Calculated properties

carbon-doped oxide (SiCOH) with two CH3 for every three Si (amorphous Si₂₇C₁₈O₄₅H₅₄ model), reaction Si-O + HBr → Si-Br + H-O of one molecule with one Si-O bond, one bond chosen as representative, 1.61 Å long, coordination 4 O at the attacked Si and 2 Si at the leaving O, angle at that O 145° / rev-vdW-DF2 on r2SCAN+rVV10 geometries (remark: not checked against measurements; the glass is a bond-switching model) / relative energy ΔE of the reactant complex (free gas + empty glass = 0): -0.39 eV
hydrogenated amorphous silicon carbon nitride (SiCN:H) with 39 at.% H (model composition Si₃₆N₂₂C₂₈H₅₄), reaction Si-C + H2 → Si-H + H-C of one molecule with one Si-C bond, one representative bond, r = 1.85 Å, attacked atom Si (neighbors H ×1, N ×1, C ×2), leaving atom C (neighbors H ×1, Si ×3, angles to the bond 106°/110°/116°) / rev-vdW-DF2 on r2SCAN+rVV10 geometries (remark: not checked against measurements; the glass is a bond-switching model) / relative energy ΔE of the reactant complex (free gas + empty glass = 0): -0.11 eV
amorphous SiOCN network in which 11% of the atoms are hydrogen (simulation cell Si₄₀O₄₀N₁₈C₁₀H₁₄), reaction Si-C + HF → Si-F + H-C of one molecule with one Si-C bond, for cleavage of one typical 1.86 Å bond between the Si under attack (bound to 2 O, 1 N, 1 C) and the departing C (bound to 2 H, 2 Si, at 109°, 110° and 112° to that bond) / rev-vdW-DF2 on r2SCAN+rVV10 geometries (remark: not checked against measurements; the glass is a bond-switching model) / relative energy ΔE of the reactant complex (free gas + empty glass = 0): -0.09 eV
hydrogenated amorphous silicon carbonitride (SiCN:H) with 21% H (modelled as Si46N32C26H28), reaction Si-N + NH3 → Si-NH2 + H-N of one molecule with one Si-N bond, at one 1.86 Å bond picked as typical, with the attacked Si bonded to 2 N and 2 C, and the leaving N to 3 Si at angles of 117° and 128° to the bond / PBE0-D3(BJ) on r2SCAN+rVV10 geometries (remark: not checked against measurements; the glass is a bond-switching model; other bonds change too; this glass's gap and easiest reactions may be those of defects; counted from a lower form of the glass) / relative energy ΔE of the reactant complex (free gas + empty glass = 0): -0.65 eV
Si₃₀C₁₀O₅₅H₃₀ supercell representing OSG (SiCOH) with 1 terminal methyl per 3 Si, reaction Si-O + HF → Si-F + H-O of one molecule with one Si-O bond, one bond chosen as representative, 1.6 Å long, coordination 4 O at the attacked Si and 2 Si at the leaving O, angle at that O 164° / r2SCAN+rVV10 (remark: not checked against measurements; the glass is a bond-switching model) / relative energy ΔE of the reactant complex (free gas + empty glass = 0): -0.48 eV
vitreous As₂Se₃, reaction As-Se + H2O → As-OH + H-Se of one molecule with one As-Se bond, at one 2.4 Å bond picked as typical, with the attacked As bonded to 3 Se, and the leaving Se to 1 Se and 1 As at an angle of 97° to the bond / r2SCAN on r2SCAN+rVV10 geometries (remark: not checked against measurements; a learned potential made the glass) / relative energy ΔE of the reactant complex (free gas + empty glass = 0): -0.34 eV
P-doped silica glass (PSG, atomic P/Si = 1/8, Si₃₂P₄O₇₄ supercell), reaction P=O + NH3 → P(NH2)-OH of one molecule with one P=O bond, attack on P with 4 O ligands, at one double bond of length 1.45 Å selected for a low TS, its O attached to 1 P / PBE0-D3(BJ) on r2SCAN+rVV10 geometries (remark: not checked against measurements; the glass is a bond-switching model; other bonds change too) / relative energy ΔE of the reactant complex (free gas + empty glass = 0): -0.51 eV
vitreous Hf₂Si₂O₅N₂, reaction Hf-O + H2O → Hf-OH + H-O of one molecule with one Hf-O bond, one site picked for a low-lying product, d(Hf–O) = 1.96 Å, ∠Hf–O–Hf = 147°, attacked Hf bound to 6 O, leaving O to 2 Hf / rev-vdW-DF2 on r2SCAN+rVV10 geometries (remark: not checked against measurements; a learned potential made the glass; other bonds change too; the search is unsure in glasses with a metal) / relative energy ΔE of the reactant complex (free gas + empty glass = 0): -1.63 eV
amorphous SiBCN network in which 8% of the atoms are hydrogen (simulation cell Si₂₈B₂₄N₅₄C₈H₁₀), reaction B-N + H2 → B-H + H-N of one molecule with one B-N bond, at one 1.4 Å bond picked as typical, with the attacked B bonded to 2 N and 1 C, and the leaving N to 1 H, 1 B and 1 Si at angles of 120° and 123° to the bond / r2SCAN+rVV10 (remark: not checked against measurements; the glass is a bond-switching model; this glass's gap and easiest reactions may be those of defects) / relative energy ΔE of the reactant complex (free gas + empty glass = 0): -0.14 eV
a-SiC:H (42 at.% H, Si₄₀C₄₄H₆₀), reaction Si-H + H2O → Si-OH + H2 of one molecule with one Si-H bond, attack at a single representative 1.48 Å bond, on a four-coordinate Si with H at 1.48 Å and C at 1.92, 1.93 and 2.03 Å, departing H bound to 1 Si / r2SCAN on r2SCAN+rVV10 geometries (remark: not checked against measurements; the glass is a bond-switching model) / relative energy ΔE of the reactant complex (free gas + empty glass = 0): 0.00 eV
hybrid organosilica glass (SiCOH) with CH₂ substituted for one in four bridging oxygens (simulation cell Si₃₂C₁₆O₄₈H₃₂), reaction Si-O + HBr → Si-Br + H-O of one molecule with one Si-O bond, one site picked for a low-lying product, d(Si–O) = 1.62 Å, ∠Si–O–Si = 131°, attacked Si bound to 4 O, leaving O to 2 Si / r2SCAN+rVV10 (remark: not checked against measurements; the glass is a bond-switching model) / relative energy ΔE of the reactant complex (free gas + empty glass = 0): -0.46 eV
sp²-bonded amorphous BN, reaction B-N + NH3 → B-NH2 + H-N of one molecule with one B-N bond, one bond selected for low E_TS, r = 1.48 Å, CN(attacked B) = 3 N, CN(leaving N) = 3 B, θ(B–N–B) = 102° and 143° relative to the bond / r2SCAN on r2SCAN+rVV10 geometries (remark: not checked against measurements; the glass is a bond-switching model) / relative energy ΔE of the reactant complex (free gas + empty glass = 0): -1.06 eV
Si₄₄N₆₂H₂₆ model of a-SiN:H with 20% hydrogen content, reaction Si-H + H2 → Si-H + H2 of one molecule with one Si-H bond, one representative 1.48 Å bond, attacked Si coordinated by 1 H and 3 N, leaving H by 1 Si / rev-vdW-DF2 on r2SCAN+rVV10 geometries (remark: not checked against measurements; the glass is a bond-switching model) / relative energy ΔE of the reactant complex (free gas + empty glass = 0): -0.01 eV
vitreous Al₂O₃, reaction Al-O + H2O → Al-OH + H-O of one molecule with one Al-O bond, attack at Al 5-fold coordinated by O, leaving O 3-fold coordinated by Al at 118° and 148° to the reacting bond, one 1.83 Å bond chosen for low TS and product energies / r2SCAN on r2SCAN+rVV10 geometries (remark: not checked against measurements; a learned potential made the glass; other bonds change too; the search is unsure in glasses with a metal; includes a lasting rearrangement of the glass) / relative energy ΔE of the reactant complex (free gas + empty glass = 0): -0.77 eV
normal-density SiO₂ continuous random network generated by bond switching, reaction Si-O + NH3 → Si-NH2 + H-O of one molecule with one Si-O bond, one bond chosen as representative, 1.61 Å long, coordination 4 O at the attacked Si and 2 Si at the leaving O, angle at that O 132° / PBE0-D3(BJ) on r2SCAN+rVV10 geometries (remark: not checked against measurements; the glass is a bond-switching model) / relative energy ΔE of the reactant complex (free gas + empty glass = 0): -0.24 eV
vitreous CaMgSi₂O₆, reaction Mg-O + H2O → Mg-OH + H-O of one molecule with one Mg-O bond, at one 1.97 Å bond picked as typical, with the attacked Mg bonded to 6 O, and the leaving O to 1 Si, 1 Mg and 1 Ca at angles of 101° and 129° to the bond / r2SCAN+rVV10 (remark: not checked against measurements; a learned potential made the glass; other bonds change too; the search is unsure in glasses with a metal) / relative energy ΔE of the reactant complex (free gas + empty glass = 0): -1.07 eV